Computed values

| crystal | symmetry | system | theory | remark | result |
|---|---|---|---|---|---|
| monoclinic ZrO2 | - | Mo-on-Zr substitution, charge -1, spin 3/2, about C1 symmetry, nucleus: O with 2 Zr at 2.04 to 2.12 Å and 1 Mo at 2.12 Å, 2.12 Å from the atom with the most spin | HSE06 | - | ¹⁷O A_iso 2.40 MHz; electron–nuclear dipolar coupling constant T for ¹⁷O (A∥ = A_iso + 2T) 1.23 MHz; e²qQ/h for ¹⁷O -2.08 MHz; quadrupolar asymmetry parameter ηQ 0.36; Voronoi atomic spin population ρ 0.066 electrons; PAW-sphere s spin population of the atom -0.001 electrons |
| reaction Ni(acac)2* → Ni(acac)* + acac* on Al/Ni-terminated NiAl(110) precovered with 21.9 Ni per nm² | - | 1.64 nm² cell, acac: acetylacetonate | harmonic transition-state theory on optB88-vdW//rev-vdW-DF2 | the same calculation in rev-vdW-DF2 missed its lab check on clean surfaces' barriers; only an estimate, as no saddle converged; may be too fast, as any rise to the separated fragments isn't counted | log₁₀ of the surface reaction probability per collision from the gas phase at 300 °C 0.0 |
| a shorted capacitor of polar (Pca21) HfO2 (111) between Ru(0001) electrodes | - | 6 cation planes thick, hcp Ru strained to fit the film, abrupt single-domain model, polarization counted from cubic fluorite, with 1 O added for each outermost cation at its top interface | LDA on r2SCAN+rVV10 geometries | not checked against measurements | ferroelectric modulation of the two-interface mean electron barrier (P↑ minus P↓) -0.04 eV; excess energy of the P↑ state over the P↓ state -0.49 J/m^2 |
| wurtzite AlN | - | Cr-on-Al substitution, defect conc. 1E20/cm³, zero charge, 3 unpaired e⁻, directional avg. | HSE06 (partly with r2SCAN force constants) + T-matrix and Boltzmann transport | the same calculation in r2SCAN missed its lab check; leaves out scattering by the defect's spin or reorientation; from a small supercell, whose images affect the defect strongly; the force constants are rough | phonon thermal conductivity at 300 K with mean free paths limited to 20 nm by boundary scattering 29.4 W m-1 K-1; phonon thermal conductivity at 300 K with mean free paths limited to 100 nm by boundary scattering 60.0 W m-1 K-1; phonon thermal conductivity at 300 K with mean free paths limited to 1000 nm by boundary scattering 93.1 W m-1 K-1 |
| Y,W-codoped polar orthorhombic HfO2 (Pca2₁) with 12.5% Y and 6.25% W on the cation sites | - | stress-free, one SQS (Hf26Y4W2O64), homogeneous switching, polar layers become spacers and spacers become polar | r2SCAN+rVV10 | not checked against measurements | energy difference between the reversed and initial states at fixed dopant positions 6.5 meV per formula unit; ferroelectric polarization Ps along c, half of the total reversal 2P_s 48.8 μC cm⁻² |
| amorphous SiOCN with 11% H (modelled as Si40O40N18C10H14) | - | reaction Si-N + CH3OH → Si-OCH3 + H-N of one molecule with one Si-N bond, at one 1.72 Å bond picked for a low transition state, with the attacked Si bonded to 1 O and 3 N, and the leaving N to 1 H and 2 Si at angles of 116° and 116° to the bond | transition-state theory on r2SCAN+rVV10 | not checked against measurements; the glass is a bond-switching model; may be several orders of magnitude too high; the attacked bond doesn't fully break; no tunnelling or back reaction | log₁₀ k (k in s⁻¹, from the reactant complex, 25 °C) -3.4; common logarithm of the rate per bond in s⁻¹ at sorption equilibrium with 1 bar of gas at 25 °C -3.4 |
| cubic Y2O3 | Ia-3 | Hf-on-Y substitution, charge 0, spin 1/2, on the Y site with 6 O at a mean 2.28 Å, about C1 symmetry, nucleus: Hf with 6 O at 2.06 to 2.14 Å, part of the defect, 3.5 Å from the atom with the most spin | PBEsol on HSE06 geometries | hardly checked against measurements for such a metal; the isotropic part lacks core polarization | isotropic hyperfine coupling constant of ¹⁷⁷Hf 28.8 MHz; ¹⁷⁷Hf anisotropic hyperfine parameter b (A∥ = a + 2b) 0.16 MHz |
| SiGe oxide etching by aqueous HF plus H3O⁺ (cluster Ge(OH)F2-OSiH3, Ge-O bond broken) | - | associative mechanism, 3 additional explicit waters, preformed etchant complex at 1 mol/L | ωB97M-V/C-PCM//B3LYP-D4 | this method missed its lab check; the change with temperature is unreliable | common logarithm of the transition-state theory (TST) rate per bond per second with 1 molar pre-associated etchant at 80 °C 5.8 |
| Ir | Fm-3m | cleavage along a (111) plane doped with Cu at Ir sites, 3.91 Cu atoms/nm² (1 per 4 primitive surface cells), charge-neutral supercell, cleaved between atomic layers 2.22 Å apart | r2SCAN | not checked against measurements | W_sep(with Cu) − W_sep(pure) per Cu atom for rigid cleavage -0.16 eV; theoretical cohesive strength for rigid-block separation 40.0 GPa; relative shift of the maximum traction from the pure-crystal value -5.8 % |
| single bismuth atom on the (110) face of rhodium | - | - | r2SCAN+rVV10 | this method missed its lab check on barriers; the slab's magnetism may be an artefact | Ed (hopping, easiest direction) 0.495 eV; activation energy for adatom hopping in the second easiest direction 1.336 eV; Ea for exchange with a surface atom 1.129 eV |
| amorphous In-Zn oxide (In:Zn = 1:5) | - | O atom (bonded to 4 Zn at 1.84 to 2.21 Å), defect-free, quenched sample 6 | LAK on r2SCAN geometries | such values missed their lab check; a learned potential made the glass | NQCC C_Q for ¹⁷O 2.85 MHz |
| α-In2Se3-type AlInSe3 monolayer ordered Se-Al-Se-In-Se upward | - | vs. polar structure (tetrahedral metal below), oppositely polarized structure, lattice relaxed separately | r2SCAN | not checked against measurements | relative energy with respect to the polar structure 177.87 meV per 5-atom cell |
| the aqueous cleavage of the Si-Si bond of SiH3-SiH3 (a cluster model of silicon) by water | - | 1 further explicit water, in pure water, direct path with no adduct | r2SCAN-D4/SMD//B3LYP-D4 | this method missed its lab check; the change with temperature is unreliable | log10 of the reaction rate per bond in 1/s from the Eyring equation for pure water at 80 °C -10.3; log10 of the reaction rate per bond in 1/s from the Eyring equation for pure water at 160 °C -7.1 |
| ordered Hf0.5Zr0.5O2 | Cmmm | Sc-on-Zr substitution | DD-RSH-CAM | the carriers may be the host's own; a charge may not be stable; this method missed its lab check | highest thermodynamically stable charge state 1 e |
| gas-phase dissociative ionization e⁻ + Hf(OMe)3(OSiMe3) → Hf(OMe)2(OSiMe3) + OCH3⁺ (rearranged) + 2 e⁻ | - | - | PBE0-D3(BJ)//ωB97X-D3(BJ) | not checked against measurements | thermochemical threshold Eth(0 K) 12.30 eV |
| β-Ga2O3 | - | defect pair of a vacancy on the Ga sublattice and a Hf-on-Ga substitution, Ga sites: CN = 4 to O, d_avg = 1.84 Å, and CN = 4 to O, d_avg = 1.84 Å, M = 2 μB (q = 0), 1 μB (q = -1) | HSE06 | it has rearranged away from the named sites; one charge is never the lowest (negative U); the carrier changes its orbital on the way; the host also self-traps holes; from an extrapolated curve; such barriers missed their lab check, and real ones can be far lower | Eb,p (classical, CC diagram, q = -1 before capture) 0.09 eV |
| Si-rich a-SiN:H with 13 at.% H (Si52N56H16 model) | - | reaction Si-H + NH3 → Si-NH2 + H2 of one molecule with one Si-H bond, at one 1.49 Å bond picked as typical, with the attacked Si bonded to 1 H, 2 N and 1 Si, and the leaving H to 1 Si, at the transition state | r2SCAN+rVV10 | the glass is a bond-switching model; a higher saddle may lie on the way | ν_imag (rest of the glass frozen) 503 cm^-1; Si–H distance (attacked atom to leaving atom) 2.16 Å; Si···N separation of the attacked centre and the guest molecule's N 1.86 Å; distance between the attacking molecule's nitrogen and the transferring hydrogen 1.03 Å; H(leaving)–H(transferred) distance 2.18 Å |
| cubic diamond (C) | - | defect pair of a substitutional N atom and a substitutional As atom, charge state +1, Cs symmetry | RPBE at r2SCAN's lattice | - | mean N–C distance (defect N to 2 C neighbours) 1.441 Å |
| bare Ni(111) | - | ordered monolayer of the phosphonic acid C11H26NO3P (R-PO(OH)2 → RPO3H* + ½ H2, R = 11-aminoundecyl) | r2SCAN+rVV10 on rev-vdW-DF2 geometries | this kind of calculation missed its lab check | coverage Γ of lowest E per molecule (tested at 3.21, 3.85 and 4.81) 3.21 molecules/nm² |
| F on Se's site in free-standing monolayer SnSe (puckered) | - | - | rev-vdW-DF2 | - | preferred charge state when the Fermi level lies at the middle of the band gap 1 e |
| amorphous mixed oxide of indium, gallium and zinc in the atomic proportions 2:3:1 | - | O atom (bonded to 1 Ga and 2 Zn; 3.84 Å from the defect) at an O vacancy (charge +2; the missing O was bonded to 2 Ga and 1 Zn; nearest metals Ga at 1.7 Å, Ga at 2.3 Å, Zn at 2.5 Å, Ga at 3.4 Å and Zn at 3.7 Å) | r2SCAN | such values missed their lab check; a learned potential made the glass; includes a lasting rearrangement of the glass | NQCC C_Q for ¹⁷O 3.77 MHz; ηQ 0.55 |
| six-coordinate site of α-AlF3(01-12) | - | reaction Al(acac)* + F* + Hacac(g) → Al(acac)2* + HF(g) at a top Al atom (originally bonded to 6 F), cell area 1.92 nm² | r2SCAN+rVV10 | not checked against measurements; a state may be metastable | reaction energy of the ligand uptake step -0.09 eV |
| rock salt-type GaN:Zn,Sn (12.5% Zn, 12.5% Sn, relative to all cations) | - | stress-free, Ga36Zn6Sn6N48 SQS supercell, one configuration | r2SCAN+rVV10 | this method missed its lab check | energy difference from the wurtzite phase, E − E_wurtzite 726.9 meV per formula unit |
| homogeneous gas-phase protolytic reaction between BCl3 and CH3SH producing BCl2SCH3 and HCl | - | - | ωB97M-V//ωB97X-D3(BJ) | - | H(products) − H(reactants) at 298 K -3.3 kJ mol⁻¹; Gibbs free energy of reaction at 100 °C and 1 bar 0.9 kJ mol⁻¹; Gibbs free energy of reaction at 200 °C and 1 bar 2.1 kJ mol⁻¹; Gibbs free energy of reaction at 300 °C and 1 bar 3.1 kJ mol⁻¹; Gibbs free energy of reaction at 400 °C and 1 bar 4.1 kJ mol⁻¹ |